Calculated properties

- monoclinic hafnia (P2_1/c), Os_Hf center, total magnetic moment 1 μB for q = +3 and 2 μB for q = +2: DD-r2SCAN (remark: such values missed their lab check) structural relaxation energy of the q = +3 state from the atomic positions of the q = +2 state 0.83 eV, HR factor, q = +3, starting at the q = +2 geometry 21, energy of the effective phonon mode at charge +3, 1D configuration coordinate for the +3/+2 transition 32 meV, structural relaxation energy of the q = +2 state from the atomic positions of the q = +3 state 0.92 eV, HR factor, q = +2, starting at the q = +3 geometry 23, energy of the effective phonon mode at charge +2, 1D configuration coordinate for the +3/+2 transition 33 meV
- (0001) surface of β-Si3N4 with NH2 and NH coverages of 6.0 and 6.0 nm⁻², Cl atom (bonded to Sn; accepting 2 H bonds from N; one of 4 alike) of intact adsorbed SnCl4, surface concentration Γ = 0.67 nm⁻²: r2SCAN on r2SCAN+rVV10 geometries Bader atomic charge q(Cl) in the electronic ground state -0.60 e, Bader charge on Cl in the core-hole state, including the charge of the hole 0.07 e, Bader electron gain ΔN of the adsorbate in response to core ionization (overestimates the transferred charge) 0.16, range (max − min) of Cl 2p3/2 shifts over like atoms in the initial-state approximation 0.54 eV